VSnSe₄ (P2/m, monoclinic), nanosheet, 2-layer slab / DFT (LDA) / net magnetization: 0.14 Bohr magnetons per atom
Co2Pd, (110) film, about 7 Å thick ({100} on the underlying cubic axes), with Ir for the outermost Pd / DFT-PBEsol / net magnetization: 1.38 Bohr magnetons per atom